DFT results

[r2SCAN+rVV10 with HSE06 band edges] Pm-3m VTc(110) on P-3m1 TiS2(0001) (remark: this method failed a lab check: a barrier's change between two metals on one substrate): electron barrier = 0.239 eV, hole barrier = 0.375 eV
[r2SCAN+rVV10] Fm-3m TiC(100) on Fd-3m LaPt2(110): work of separation = 2.61 J/m², shortest distance across = 2.04 Å, contact potential = 1.28 eV
[r2SCAN+rVV10] YF3(010) (β-YF3 type) covered by Sn(100) (remark: this method failed a lab check: a work of adhesion's change between two substrates): work of separation = 0.290 J/m², work of adhesion (at most twice the metal's surface energy) = 0.290 J/m², contact angle = 121 degrees
[r2SCAN+rVV10] tetragonal In(101)/tetragonal PbTiO3(100): shortest distance across = 2.44 Å, interface dipole = 0.336 eV
[r²SCAN] wurtzite-derived Zn2PN3: volume = 10.4 Å³ per atom
[r2SCAN+rVV10] cubic TlBr(110)/monoclinic ScAl3N4(010) [wurtzite (11-20)]: work of separation = 0.684 J/m², shortest distance across = 2.53 Å, interface dipole = 0.0493 eV
[r2SCAN+rVV10] cubic LuN(100)/tetragonal HfO2(001): work of separation = 1.71 J/m², shortest distance across = 2.14 Å, interface dipole = -2.61 eV
[r2SCAN+rVV10] cubic VFeSb(110)/hexagonal PbI2(0001) [4H polytype]: work of separation = 0.784 J/m², shortest distance across = 2.55 Å, interface dipole = -0.0623 eV
[r2SCAN+rVV10] hexagonal TiB2(10-12)/cubic Mo(110): work of separation = 4.51 J/m², shortest distance across = 2.15 Å, contact potential = -1.24 eV
[r2SCAN+rVV10] Fm-3m Au(111) on P-3m1 BaMg2P2(0001): shortest distance across = 2.52 Å, interface dipole = 1.79 eV
[r2SCAN+rVV10] cubic ThN(110)/rhombohedral Sr2NBr(10-11), lattice match 2 (remark: this method failed a lab check: work of separation): work of separation = 1.11 J/m²
[r2SCAN+rVV10] La2O3(0001) (A-type sesquioxide type) covered by Bi(0001) (remark: this method failed a lab check: a work of adhesion's change between two substrates): work of separation = 0.330 J/m², work of adhesion (at most twice the metal's surface energy) = 0.329 J/m², contact angle = 86.6 degrees
[r2SCAN+rVV10] cubic Ti3AlN(110)/cubic Mo3Ga(110): work of separation = 5.67 J/m², shortest distance across = 2.49 Å, contact potential = -0.536 eV
[r2SCAN+rVV10] cubic VRh3(100)/tetragonal NdSF(001) (remark: this method failed a lab check: work of separation): work of separation = 2.59 J/m²
[r2SCAN+rVV10] cubic Mo(100)/HfO2(100) (Pca2_1) (remark: this method failed a lab check: work of separation): work of separation = 2.32 J/m²
[r2SCAN+rVV10] Na6ZnBr8 (space group Fm-3m), (110) surface: surface energy = 0.30 J/m²
[r2SCAN+rVV10 with HSE06 band edges] hexagonal Nb4AlC3(0001)/monoclinic Bi2Se3O10(100) contact, lattice match 3 (remark: this method failed a lab check: a barrier's change between two metals on one substrate): electron barrier = 1.53 eV, hole barrier = 3.17 eV
[r²SCAN] Au3Pd on amorphous ZrO2 (remark: a learned potential made the glass; this method failed a lab check: effective work function on HfO₂): effective work function = 4.99 eV
[r2SCAN+rVV10] rhombohedral BaSiF6(10-10)/tetragonal AgTcO4(112): work of separation = 0.466 J/m², shortest distance across = 2.43 Å, interface dipole = 0.0778 eV
[r2SCAN+rVV10 with HSE06 band edges] cubic SnTe(111)/hexagonal Sr3GaN3(0001) stack: valence offset (film less substrate) = 1.71 eV, conduction offset (film less substrate) = 0.545 eV
[r2SCAN+rVV10] cubic Ni(110)/cubic ZrO2(110), lattice match 2 (remark: this method failed a lab check: work of separation): work of separation = 2.63 J/m²
[r2SCAN+rVV10 with HSE06 band edges] P-4m2 InGaSb2(100) [zincblende (110)] on R-3m CuAlO2(01-12): valence offset (film less substrate) = 1.63 eV, conduction offset (film less substrate) = -1.76 eV
[r2SCAN+rVV10 with HSE06 band edges] R-3m CaCN2(01-12) on Pnma CaSc2O4(001): valence offset (film less substrate) = 0.432 eV, conduction offset (film less substrate) = 0.0901 eV
[r2SCAN+rVV10] cubic Cu(111)/hexagonal Nb5N6(0001): work of separation = 2.34 J/m², shortest distance across = 2.73 Å, contact potential = 1.26 eV